Formula & Case & Theory & Remark & Substitution energy [eV] \\
\hline
CaIrO3-type MgGeO$_3$ & Mo$_{\mathrm{Mg}}$ center, 1 in every 6 substituted & vdW-DF-C09 & doubtful: it includes the strain energy of another functional's geometry & 6.00 \\